r²SCAN gives trigonal ordered PbSi0.25Ge0.75 (#156) (-1.5% biaxial strain parallel to (10-10)) a volume per atom of 31 Å3/atom.